First-principles data

KCs$_{2}$F$_{3}$ (space group I4/mmm) by r²SCAN (remark: doubtful) -> harmonic mean of the directional hole effective masses 6.674 mₑ
GaBNAs (space group P-6m2) by r²SCAN -> harmonic mean of the directional hole effective masses 0.190 mₑ